DFT results

compound	symmetry	system	functional	result
CdSnO3	Pnma	+0.75% uniaxial strain along [010]	PET-OMat-S+D3(BJ) (machine-learned potential)	energy relative to the unstrained cell 0.451 meV/atom; uniaxial stress, positive in tension 1.500 GPa
ordered Al₁.₅Ga₀.₅O₃	R3̄	(0001)-plane biaxial strain: -1%	PET-MAD-S 1.6 (machine-learned potential)	energy relative to the unstrained cell 3.052 meV/atom; mean in-plane stress, positive in tension -5.649 GPa
ordered Ga₀.₅Al₀.₅P	R3m	(112̄0)-plane biaxial strain: +1%	GFN1-xTB (tight binding)	energy relative to the unstrained cell 1.931 meV/atom; mean in-plane stress, positive in tension 1.395 GPa
Cs₂ZnS₂ (cesium zinc sulfide)	Ibam	(001)-plane biaxial strain: +1.5%	SevenNet-l3i5 (machine-learned potential)	energy relative to the unstrained cell 1.361 meV/atom; mean in-plane stress, positive in tension 0.422 GPa